Simulation summary

Formula, Symmetry, Case, Method, Remark, Result
bare Mo(110), -, "Si atom (bonded to F and 3 C) of intact adsorbed SiMe3F, coverage 0.89 per nm²", r2SCAN ΔSCF on r2SCAN+rVV10 geometries, "not checked against measurements; at best metastable, as a reacted form is lower", "initial-state part of the Si 2p3/2 shift (relative to Si bonded to F and 3 C in gaseous SiMe3F, after adding the adsorbate-free surface's work function) 1.37 eV"
O_i near Al2O3/As-terminated In0.5Ga0.5As(001), -, "0.4 Å into the In0.5Ga0.5As from interface 1, the upper As-terminated (001) face of In0.5Ga0.5As against Al2O3, bonded to 3 Al at charge 0, bonded to 3 Al at charge -2", DFT-HSE06, one site in one model; shallow levels aren't counted; the defect moves or rebonds away from this site; its depth differs with its charge, stable charge state at the VBM of In0.5Ga0.5As -1 e; most stable defect charge when the Fermi energy is at the bottom of the In0.5Ga0.5As conduction band -2 e
amorphous In-Zn-O with In:Zn = 1:3, -, "O atom (bonded to 1 In and 3 Zn at 1.91 to 2.13 Å), pristine structure from quench run 7", r2SCAN with semicore states, "such values missed their lab check; a learned potential made the glass; the sign means little, as η is near 1", ¹⁷O QCC (C_Q) -1.95 MHz
amorphous Ga-Zn oxide (Ga:Zn = 2:1), -, "24 Zn atoms, defect-free, quenched sample 7", LAK on r2SCAN geometries, such values missed their lab check; a learned potential made the glass, ⁶⁷Zn C_Q magnitude averaged over all sites 25.9 MHz; ⁶⁷Zn QCC C_Q (mean magnitude over the 21 atoms with oxygen coordination number 4) 26.8 MHz; ⁶⁷Zn QCC C_Q (mean magnitude over the 3 atoms with oxygen coordination number 5) 19.9 MHz
"amorphous mixed oxide of indium, gallium and zinc in the atomic proportions 2:3:1", -, "In atom (bonded to 6 O; 3.69 Å from the defect) at interstitial H (charge -1; as a hydroxyl; nearest metals In at 2.6 Å, Ga at 2.8 Å, In at 2.9 Å, Ga at 3.0 Å and In at 3.1 Å)", HSE06 on r2SCAN geometries, "such values missed their lab check, which had only other elements; a learned potential made the glass; metals trap two of the electrons, and in HSE06 such forms are almost never as stable as charge +1; includes a lasting rearrangement of the glass", ¹¹⁵In quadrupolar coupling constant C_Q -109 MHz
an O vacancy near the interface of SiO2 on the polar faces of Al0.25Ga0.75N, -, "1.4 Å into the amorphous SiO2 from interface 1, the metal face, (0001), of Al0.25Ga0.75N against SiO2, at a site bonded to 1 Ga + 2 Si, Fermi level at the VBM of Al0.25Ga0.75N, against O2 molecules", DFT-r2SCAN, one site in one model; includes a wider rearrangement of the stack; not checked against measurements, ΔH_f (q = -1) 8.17 eV; ΔH_f (q = -2) 10.53 eV
amorphous In-Ga-O with In:Ga = 3:1, -, "O atom (bonded to 3 In and 1 Ga; 2.88 Å from the defect) at interstitial H (charge -1; as a hydroxyl; nearest metals In at 2.4 Å, Ga at 2.6 Å, In at 2.6 Å, In at 2.7 Å and In at 2.8 Å)", HSE06 on r2SCAN geometries, "such values missed their lab check; a learned potential made the glass; it may ionize in a larger cell; metals trap two of the electrons, and in HSE06 such forms are almost never as stable as charge +1", ¹⁷O QCC (C_Q) -2.76 MHz
"hydroxylated α-cristobalite SiO2(101) (single silanols, 4.9 OH/nm²)", -, "reaction O-Ta(NMe2)4* + H2O + H2O → O-Ta(NMe2)3(OH)* + HNMe2 + H2O (co-reactant's ligand exchange; following O-H* + Ta(NMe2)5 → O-Ta(NMe2)4* + HNMe2; the grafted Ta is bonded to one O of the surface), calculated in a cell of 1.63 square nanometers", rev-vdW-DF2//r2SCAN+rVV10, not checked against measurements, "co-adsorption energy, both molecules, before reaction (negative = bound) -1.15 eV; reaction energy after byproduct desorption, relative to the separated reactants -0.37 eV; reaction energy ΔE at the best site sampled, with reactants and products at infinite separation -0.61 eV; reaction energy ΔE from non-interacting reactants to adsorbed products, desorption not included -1.62 eV; desorption energy of the two gas-phase products 1.25 eV"
"Ni(CH2CCH2)/SiCl-covered δ-Ni2Si(100) (b < a < c, Ni-terminated, 8.6 SiCl/nm²)", -, 1.05 nm² of surface per periodic cell, r2SCAN+rVV10//rev-vdW-DF2, the same calculation in rev-vdW-DF2 missed its lab check on clean surfaces; the layer has a lower arrangement that the search missed, formation energy w.r.t. Ni(s) + CH4(g) + H2(g) 5.73 eV
gas-phase dissociative electron attachment e⁻ + Cu(hfac)2 → Cu(hfac) + hfac⁻, -, hfac: hexafluoroacetylacetonato, r2SCAN-D4//ωB97X-D3(BJ), not checked against measurements, thermochemical reaction threshold ΔE(0 K) -0.37 eV
clean GaAs(110), -, "reaction PH3(g) → PH2* + H* (dissociative adsorption; PH2 goes to the Ga atom and H to the N atom) at two bonded surface atoms (bare Ga and bare N), 1.35 nm² cell", r2SCAN+rVV10, this method missed its lab check on barriers, activation barrier from the adsorbed state 0.98 eV; E_TS relative to separated reactants 0.14 eV; activation energy of the reverse reaction 1.77 eV
single Ti adatom on 1.5% biaxially tensile-strained Ag(111), -, -, DFT-PBEsol, the same calculation in r2SCAN+rVV10 missed its lab check on metal adatoms, "adatom adsorption energy, E_ads = E(slab+atom) − E(slab) − E(atom) -3.065 eV"
"O-precovered Ru(0001) (0.25 ML, hcp sites, 2×2)", -, "surface O atom (bonded to Ru, and to Si of the adsorbate; 0.8 Å above the adsorbate-free surface's top heavy atom) beside reacted SiH2(NHtBu)2 (split into C8H20N2Si (on O and Ru) and 2 × H (on Ru)), surface concentration Γ = 0.57 nm⁻²", PBEsol ΔSCF on r2SCAN+rVV10 geometries, "its lab check passed, but had no case like this; other products may be lower", "O 1s core-level binding energy (CLBE, Fermi-level reference, aligned to one measured peak) 529.46 eV"
bilayer of GaSe-type GaInS2 (S-Ga-In-S from the bottom) on PtSe2 sliding from AbC AbbA to AbC BccB stacking, -, "site order bottom to top, uppercase = anion, coherently strained layers", DFT (LDA), not checked against measurements, peak interlayer shear stress (out of AbC AbbA stacking) 689 MPa
aqueous oxidation of the Si-Si bond of Si(SiH3)2F-SiH3 (a silicon cluster model) by H2O2 with F⁻, -, "+3 explicit H2O, [preassociated etchant] = 1 M, stepwise oxidation", B3LYP-D4/C-PCM, this method missed its lab check, Gibbs free energy increase at 25 °C between the two points that define the ωB97M-V barrier 33.3 kJ mol⁻¹
SiH2I2(a) → SiHI2(a) + H(a) on Si-terminated NbSi2(10-12) predosed to a coverage of 5.2 I atoms/nm², -, 1.53 nm² of surface per periodic cell, harmonic transition-state theory on r2SCAN+rVV10//rev-vdW-DF2, the same calculation in rev-vdW-DF2 missed its lab check on clean surfaces' barriers; the surface itself rearranges, log10 of the forward rate constant in s⁻¹ at 200 °C 4.7; log10 of the forward rate constant in s⁻¹ at 300 °C 6.0; log10 of the forward rate constant in s⁻¹ at 400 °C 6.9; base-10 logarithm of the per-site reverse rate constant in s⁻¹ at 300 °C and unit coverages 4.7
monoclinic HfO2, P21/c, "Al on Hf's site next to Nb on Hf's site, in its lowest form at each charge", DFT-HSE06, the supercell may bias an open shell's anisotropy; not checked against measurements, "P_min (q = -1, E_F at VBM), lowest principal value of the elastic dipole tensor P_ij (P > 0 for expansion) -20.0 eV; intermediate principal value of the force dipole tensor (elastic dipole, positive for dilation of the crystal) in the -1 charge state, E_F at the valence band top -6.7 eV; maximum principal elastic dipole, charge -1, E_F − E_VBM = 0 (positive for expansion) -3.1 eV"
clean Y2O3(111) surface of the bixbyite phase, -, "reaction Y(CH3COO)* + CH3COOH(g) → Y(CH3COO)2* + H* (on O) at a top Y atom (originally bonded to 5 O), simulation cell with a 1.94 nm² cross-section parallel to the surface", HSE06-D3(BJ)//r2SCAN+rVV10, not checked against measurements; a state may be metastable, ΔE_uptake of the ligand -2.06 eV
•Ga≡N3 defect near the interface of Si3N4 on polar-face GaN, -, "0.6 Å into the GaN from interface 1, the Ga face, (0001), of GaN against Si3N4, total charge 0, reaction: Ga• + HF → Ga-F + H", DFT-HSE06, "one path at one site in one model; the released atom ends up bonded, not free; an end point may not be fully relaxed; the start is hardly a minimum; not checked against measurements", "E_IS − E(DB⁰) − E(HF, gas) 0.87 eV"
clean α-Al2O3(0001) surface, -, "N atom (bonded to 2 C and Ta) of intact adsorbed Ta(NtBu)(NEt2)3, surface concentration Γ = 0.73 nm⁻²", HSE06 ΔSCF on r2SCAN+rVV10 geometries, "not checked against measurements; partly dissociated, with a bond stretched by over 18%", N 1s XPS binding-energy shift relative to the N with 2 C neighbours and one Ta neighbour in gas-phase Ta(NtBu)(NEt2)3 0.41 eV
clean Cu2O(111) surface, -, "surface Cu atom (bonded to O, and to I of the adsorbate; 0.6 Å below the adsorbate-free surface's top heavy atom; one of 2 alike) beside reacted SiH2I2 (split into H2ISi (on Cu and O) and I (on Cu)), surface concentration Γ = 0.81 nm⁻²", PBEsol ΔSCF on r2SCAN+rVV10 geometries, "its lab check passed, but had no case like this; another termination may be more stable; the surface is metastable, as it has a lower form; includes a rearrangement of the slab; its calibration, in a metal, may not carry over; other products may be lower; less sure for a transition metal in a compound", "Cu 2p3/2 BE (vs. E_vac of the adsorbate-free surface, one-point calibration to experiment) 937.80 eV"
3R-molybdenum disulfide, "R3m, #160", lithium interstitial (Li_i), DD-RSH-CAM, a lower state may be missing; this method missed its lab check, "maximum stable charge state, q_max 1 e; q_min (lowest stable charge state) 0.00 e"
O vacancy with 2 H atoms added near the interface between SiO2 and the polar faces of GaN, -, "interface 1, GaN (0001) (Ga face)/amorphous SiO2, d = 0.7 Å into the SiO2", DFT-HSE06, one site in one model, "integrated spin density in charge state +1 1 Bohr magnetons; largest Hirshfeld-projected spin on any one atom, an Ga atom, charge state +1 0.52 Bohr magnetons"
isolated Cu adatom at the A-type step (square microfacet) of Hf(0001), -, -, RPBE, the same calculation in r2SCAN+rVV10 missed its lab check on metal adatoms; the slab's magnetism may be an artefact, "adsorption energy at the step foot, relative to the free atom (negative = bound) -3.604 eV"
Si–N bond-breaking reaction between OH⁻ and a cluster mimicking silicon nitride (Si(NH2)2(OH)-NHSiH3) under aqueous conditions, -, "microsolvated by 4 extra waters, 1 mol/L etchant, associative route", r2SCAN-D4/SMD//B3LYP-D4, this method missed its lab check, "G_rel of the reactant complex (RC) at 25 °C, with the infinitely separated reactants set to zero -9.5 kJ mol⁻¹; G_rel of the 1st TS (forming Si–O bond, 25 °C, zero at separated reactants) 46.5 kJ mol⁻¹; ΔG of the first intermediate (adduct) vs. separated reactants at 25 °C 16.2 kJ mol⁻¹; ΔG‡(TS2, H transfer) measured from the separated reactants at 25 °C 23.6 kJ mol⁻¹; Gibbs free energy of the second intermediate (adduct) relative to the separated reactants at 25 °C -4.8 kJ mol⁻¹; Gibbs free energy change for forming the third intermediate (adduct) from the isolated reactants at 25 °C 32.7 kJ mol⁻¹"
bare AlN(10-10), -, "ordered monolayer of the amine C6H7N (R-NH2 → RNH2*, R = phenyl), 4.32 molecules per nm², 2 per cell", BEEF-vdW on rev-vdW-DF2 geometries, "not checked against measurements; protons moved, so the layer isn't quite the equation's product", reaction energy per molecule relative to the uncoated surface and gas-phase molecules (negative = favorable) -2.45 eV
copper, "Fm-3m, #225", under [211] uniaxial tensile stress, DFT-r2SCAN, -, smallest Christoffel matrix eigenvalue ρv² over all directions at 5% tensile strain 10.3 GPa; smallest Christoffel matrix eigenvalue ρv² over all directions at 7.5% tensile strain 1.7 GPa
polar orthorhombic (Pca21) HfO2 with Sn on 6.25% of the cation sites, -, "(001) film at 0% biaxial strain, one quasi-random Hf30Sn2O64 cell, single domain, axis 1 the long one and 3 along the polarization as counted from fluorite", r2SCAN+rVV10, not checked against measurements, elastic constant C44 98 GPa; elastic constant C55 93 GPa; elastic constant C66 139 GPa
amorphous In-Zn oxide (In:Zn = 1:2), -, "O atom (bonded to 1 In and 3 Zn; 2.67 Å from the defect) at an O vacancy holding two H (charge 0; as two H on metals; the missing O was bonded to 1 In and 3 Zn; nearest metals Zn at 1.9 Å, Zn at 2.0 Å, In at 2.1 Å, Zn at 2.7 Å and Zn at 2.9 Å)", DFT-r2SCAN, such values missed their lab check; a learned potential made the glass, ¹⁷O QCC (C_Q) -2.42 MHz; EFG tensor asymmetry 0.37
the reaction SiI3CH3* → CH3* + SiI3* on Si-terminated hexagonal MoSi2(10-11), -, -, harmonic transition-state theory on rev-vdW-DF2, this method missed its lab check on barriers; the surface itself rearranges; an adsorbate has partly split, base-10 logarithm of the per-site reverse rate constant in s⁻¹ at 300 °C and unit coverages -9.5
H_i near the interface of In0.5Ga0.5P grown pseudomorphically on GaAs(001), -, "4.2 Å from interface 1 on the GaAs side, q = +1: bonded to 1 As and 1 Ga, q = -1: bonded to 1 Ga", DFT-r2SCAN, one site in one model; one charge is only metastable; the same calculation in HSE06 missed its lab check, Fermi level position above the GaAs VBM where the stable charge state changes between +1 and 0 0.93 eV
reaction Ni(iPr-amd)2* → Ni(CH3CH(CH3)NC(CH3)NC(CH3)CH3)(iPr-amd)* + H* on Al/Ni-terminated NiAl(110) precovered with 8.5 H per nm², -, "1.64 nm² cell, iPr-amd: N,N'-diisopropylacetamidinate", RPBE//rev-vdW-DF2, "the barrier may be far too high, as the path may not begin at the reactant's lowest pose; the surface itself rearranges; the reactant is unbound in this method, so this means little", activation barrier relative to the adsorbed reactant 0.47 eV